Q: What does DFT-PBEsol give for Zr2AlN3 (Immm) (remark: without LO-TO splitting)?
A: The highest optical phonon frequency at Γ is 645 cm-1.

Task: estimate the PET-OMat-S (machine-learned potential) result for Si₃Ge₂Sn (#156) (remark: without LO-TO splitting).
Answer: highest optical phonon frequency at Γ 436 cm-1